Relaxed structures from a DFT study of the ligand transfer F* + AlCl(CH3)2 → CH3* + AlFCl(CH3), which hands CH3 to a top In atom (originally bonded to 6 F) on InF3(01-12)

They can include metastable forms and reference structures, such as a clean host or a free molecule. Learned potentials proposed many of the starting structures, and made any amorphous part.

A slab (AlC2ClF72H6In24), relaxed in r2SCAN+rVV10 with the first 24 atoms held:
106
Lattice="11.4597 0 0 5.7299 10.2496 0 0 0 27.5" pbc="T T F"
F 4.925 1.24 6.003
F 10.655 1.24 6.003
F 7.801 6.435 6
F 13.531 6.436 6
F 10.554 8.828 6.565
F 16.284 8.828 6.565
F 7.689 9.105 6.56
F 13.419 9.105 6.56
F 5.389 3.709 6.727
F 11.118 3.709 6.727
F 2.524 3.971 6.723
F 8.254 3.971 6.723
In 0.406 0.037 7.272
In 6.136 0.037 7.272
F 1.966 1.437 7.312
F 7.696 1.437 7.312
In 3.796 2.465 7.317
In 9.526 2.465 7.317
In 6.662 5.218 7.319
In 12.392 5.218 7.319
F 4.825 6.239 7.313
F 10.555 6.239 7.314
In 9 7.645 7.278
In 14.73 7.645 7.277
F 4.687 0.959 8.462
F 10.483 1.021 8.49
F 13.322 6.689 8.469
F 7.525 6.762 8.454
F 9.633 8.448 9.076
F 12.461 9.536 9.119
F 9.418 3.333 9.197
F 3.779 3.374 9.184
F 12.361 4.287 9.177
F 6.582 4.356 9.21
F 15.357 8.321 9.156
F 6.778 9.627 9.163
F 11.608 6.737 10.431
F 8.726 0.842 10.541
F 8.777 5.896 10.529
F 3.026 0.86 10.62
F 5.967 1.761 10.556
F 14.523 5.896 10.695
F 5.832 6.754 10.706
F 11.687 1.707 10.814
In 9.823 7.621 10.954
In 6.911 0.004 11.077
In 9.808 2.521 11.087
In 4.121 2.565 11.073
In 6.969 5.088 11.137
In 12.662 5.072 11.104
In 15.487 7.665 11.156
In 6.989 10.202 11.197
F 10.798 4.286 11.516
F 2.308 3.398 11.583
F 8.047 8.453 11.577
F 13.649 8.516 11.559
F 10.892 9.275 11.626
F 16.62 9.332 11.583
F 8.024 3.407 11.681
F 5.2 4.202 11.754
F 10.179 6.74 12.805
F 4.502 1.697 12.922
F 7.157 0.809 12.974
F 12.878 5.885 13.035
F 9.886 1.866 13.056
F 7.372 5.82 13.058
F 4.065 6.991 13.144
F 1.569 0.42 13.202
F 12.066 3.402 13.645
F 15.099 9.54 13.819
F 3.407 3.995 14.056
F 9.528 9.337 14.326
F 6.567 3.417 14.405
F 12.283 8.687 14.38
F 6.265 8.426 14.498
In 10.554 7.622 14.582
In 7.743 0.132 14.833
In 4.729 2.513 14.801
F 9.415 4.267 14.756
In 13.127 4.787 14.804
In 10.606 2.561 14.878
In 7.541 5.183 15.007
In 15.803 7.927 14.971
F 5.455 5.811 15.17
In 7.612 10.015 15.195
F 8.803 6.863 15.348
F 2.977 1.646 15.403
F 11.458 0.824 15.478
F 11.715 6.216 15.49
F 5.977 0.982 15.56
F 8.832 1.7 15.632
F 14.544 6.014 15.836
F 11.99 3.623 16.132
F 14.329 8.962 16.117
F 4.557 3.798 16.446
Al 4.688 5.55 16.912
F 4.94 7.368 16.888
C 7.915 9.347 17.204
H 7.711 8.283 17.286
Cl 7.143 5.053 17.377
H 8.939 9.567 17.503
H 7.23 9.905 17.84
H 2.919 5.118 18.699
C 3.986 5.364 18.717
H 4.483 4.556 19.258
H 4.098 6.279 19.3

A slab (AlC2ClF72H6In24), relaxed in r2SCAN+rVV10 with the first 24 atoms held:
106
Lattice="11.4597 0 0 5.7299 10.2496 0 0 0 27.5" pbc="T T F"
F 4.925 1.24 6.003
F 10.655 1.24 6.003
F 7.801 6.435 6
F 13.531 6.436 6
F 10.554 8.828 6.565
F 16.284 8.828 6.565
F 7.689 9.105 6.56
F 13.419 9.105 6.56
F 5.389 3.709 6.727
F 11.118 3.709 6.727
F 2.524 3.971 6.723
F 8.254 3.971 6.723
In 0.406 0.037 7.272
In 6.136 0.037 7.272
F 1.966 1.437 7.312
F 7.696 1.437 7.312
In 3.796 2.465 7.317
In 9.526 2.465 7.317
In 6.662 5.218 7.319
In 12.392 5.218 7.319
F 4.825 6.239 7.313
F 10.555 6.239 7.314
In 9 7.645 7.278
In 14.73 7.645 7.277
F 4.7 0.973 8.469
F 10.483 1.022 8.492
F 13.307 6.695 8.464
F 7.524 6.753 8.453
F 15.353 8.33 9.149
F 9.624 8.458 9.076
F 12.456 9.555 9.13
F 3.767 3.347 9.205
F 9.409 3.315 9.209
F 6.596 4.287 9.171
F 12.378 4.256 9.162
F 6.791 9.654 9.171
F 11.586 6.722 10.399
F 8.812 5.885 10.467
F 8.727 0.843 10.586
F 5.97 1.731 10.629
F 14.539 5.88 10.633
F 5.832 6.744 10.57
F 3.034 0.87 10.687
F 11.698 1.725 10.837
In 9.819 7.618 10.949
In 6.982 5.099 11.045
In 9.81 2.525 11.109
In 4.136 2.576 11.11
In 12.679 5.076 11.063
In 15.509 7.643 11.147
In 12.658 10.219 11.111
In 6.983 10.209 11.216
F 10.812 4.288 11.5
F 13.635 8.447 11.5
F 8.041 8.456 11.563
F 16.619 9.331 11.577
F 2.352 3.449 11.668
F 8.041 3.447 11.707
F 5.233 4.222 11.733
F 10.902 9.246 11.663
F 10.145 6.761 12.82
F 7.413 5.942 12.898
F 4.48 1.781 13.004
F 12.854 5.913 12.97
F 7.143 0.671 13.056
F 9.882 1.824 13.075
F 4.229 6.876 13.052
F 1.513 0.402 13.245
F 12.032 3.416 13.632
F 14.951 9.239 13.801
F 9.45 9.361 14.267
F 6.55 3.442 14.399
F 3.412 4.017 14.38
In 10.448 7.66 14.605
F 9.33 4.265 14.725
F 6.132 8.499 14.723
In 13.03 4.857 14.766
In 7.501 5.246 14.817
F 12.212 8.662 14.764
In 7.82 0.036 14.917
In 4.769 2.505 14.914
In 10.58 2.593 14.883
In 4.297 7.652 15.031
F 5.569 5.897 15.085
In 7.573 10.039 15.248
F 11.431 6.1 15.424
F 8.668 6.893 15.368
F 14.16 6.394 15.518
F 11.512 0.928 15.556
F 6.08 1.019 15.629
F 3.072 1.596 15.557
F 8.846 1.688 15.636
F 11.957 3.654 16.127
F 14.612 9.045 16.242
F 4.875 3.701 16.727
F 7.25 4.894 16.906
C 8.043 9.343 17.219
H 9.123 9.262 17.339
H 7.569 8.382 17.403
Al 5.711 4.848 17.74
Cl 4.874 6.878 17.682
H 7.669 10.086 17.921
H 6.372 3.196 19.541
C 5.884 4.174 19.535
H 4.911 4.054 20.019
H 6.477 4.84 20.166

A slab (CF71H3In24), relaxed in r2SCAN+rVV10 with the first 24 atoms held:
99
Lattice="11.4597 0 0 5.7299 10.2496 0 0 0 27.5" pbc="T T F"
F 4.925 1.24 6.003
F 10.655 1.24 6.003
F 7.801 6.435 6
F 13.531 6.436 6
F 10.554 8.828 6.565
F 16.284 8.828 6.565
F 7.689 9.105 6.56
F 13.419 9.105 6.56
F 5.389 3.709 6.727
F 11.118 3.709 6.727
F 2.524 3.971 6.723
F 8.254 3.971 6.723
In 0.406 0.037 7.272
In 6.136 0.037 7.272
F 1.966 1.437 7.312
F 7.696 1.437 7.312
In 3.796 2.465 7.317
In 9.526 2.465 7.317
In 6.662 5.218 7.319
In 12.392 5.218 7.319
F 4.825 6.239 7.313
F 10.555 6.239 7.314
In 9 7.645 7.278
In 14.73 7.645 7.277
F 4.716 0.985 8.476
F 10.473 1.014 8.492
F 7.542 6.746 8.454
F 13.291 6.717 8.459
F 9.618 8.436 9.093
F 15.377 8.355 9.125
F 12.462 9.564 9.126
F 3.716 3.327 9.206
F 9.428 3.325 9.2
F 6.603 4.324 9.193
F 12.373 4.274 9.172
F 6.764 9.634 9.175
F 11.563 6.716 10.428
F 3.004 0.847 10.642
F 8.725 0.83 10.625
F 8.758 5.896 10.56
F 14.52 5.884 10.6
F 5.861 6.775 10.564
F 5.952 1.728 10.676
F 11.687 1.716 10.82
In 9.798 7.617 10.984
In 4.092 2.544 11.105
In 9.81 2.531 11.094
In 6.931 5.093 11.12
In 12.673 5.083 11.082
In 15.511 7.632 11.093
In 12.647 10.206 11.109
In 6.96 10.199 11.214
F 13.618 8.406 11.402
F 10.811 4.289 11.51
F 5.097 4.28 11.598
F 8.018 8.46 11.601
F 10.878 9.259 11.645
F 16.597 9.318 11.613
F 2.326 3.448 11.705
F 8.038 3.438 11.659
F 10.167 6.734 12.847
F 4.354 1.789 13.024
F 7.283 5.904 13.03
F 12.945 5.893 13.003
F 4.352 6.773 12.977
F 7.045 0.61 13.085
F 9.888 1.862 13.075
F 1.547 0.535 13.203
F 11.975 3.49 13.68
F 14.71 9.103 13.654
F 6.397 3.488 13.766
F 9.308 9.195 14.192
F 6.023 8.729 14.509
F 3.491 4.058 14.665
In 10.266 7.522 14.706
In 13.054 4.864 14.821
In 15.753 7.704 14.835
In 4.915 2.519 14.887
In 10.522 2.622 14.91
In 7.2 5.048 14.916
In 13.458 10.167 14.925
F 9.093 4.141 14.951
F 12.012 8.615 14.954
In 7.575 10.118 15.182
F 11.388 6.028 15.455
F 14.197 6.457 15.496
F 8.523 6.649 15.462
F 11.56 1.027 15.583
F 3.261 1.539 15.588
F 8.85 1.529 15.583
F 5.652 6.29 15.555
F 6.108 0.989 15.66
F 11.955 3.656 16.161
F 6.097 3.764 16.198
F 14.726 9.01 16.165
C 7.933 9.293 17.129
H 7.547 8.279 17.194
H 9 9.311 17.353
H 7.419 9.936 17.842
